According to r2SCAN, an Ir_Pt center in Ti2Pt2InBi (Fdd2) (on 1 of 8 sublattice sites) (remark: doubtful: the moment doesn't fit the electron count, so bands are partly filled on this k-mesh) has a total magnetic moment per cell of 0.585 Bohr magnetons and a maximum local spin moment of 0.081 Bohr magnetons.
At the LDA level, the (010) surface of Ca2AlSi (Amm2) (6.6 Å thin film) shows an electronic DOS in a window of about ±0.2 eV centered on the Fermi energy of 0.664 states/eV per atom.
At the PBEsol level, a Pb_Ag center in AgMnTiS4 (Imma) (on 1 of 4 sublattice sites) shows a substitution energy of 0.43 eV.
According to PBEsol, Cs2GeI4 (I4/mmm) has a mean atomic volume of 45.2 Å³ per atom.
At the r2SCAN level, CsBeF3 (P212121) shows a conduction-band effective mass of 0.53 m_e.
At the HSE12s level, Cu3Al (P3m1) shows an electronic DOS in a window of about ±0.4 eV centered on the Fermi energy of 0.243 states/eV per atom.
According to r²SCAN+D3(BJ), Mo3Ir (Pm-3n) has an electronic DOS in a window of about ±0.4 eV centered on the Fermi energy of 1.035 states/eV per atom.
At the r2SCAN level, the (100) surface of Fe10Si (C2/m) (5.0 Å thin film) shows a surface energy σ of 2.73 J/m2.
According to PBEsol, the (100) surface of YWN3 (Ama2) (5.6 Å thin film) has an EA of 2.73 eV.
At the PBEsol level, Cu substituting for Mg (next to 1 S and 3 Se) in MgCdSSe (Cm) (1 in 8) (remark: doubtful: the moment doesn't fit the electron count, so bands are partly filled on this k-mesh) shows a total magnetic moment per cell of 0.555 Bohr magnetons and a maximum local spin moment of 0.183 Bohr magnetons.
Experimentally, YSi2 (I41/amd) has a = 4.04, c = 13.42 Å (alpha-ThSi2 type). At the r2SCAN level, ThSi2-type YSi2 shows a lattice parameter a of 3.990 angstrom and a lattice constant c of 14.46 angstrom.
According to TM, a neutral Mg_Sb center (5-fold site) in MgLa2Ni4Sb3 (P-4m2) (30-atom supercell) has an electronic DOS in a window of about ±0.4 eV centered on the Fermi energy of 0.620 states/eV per atom.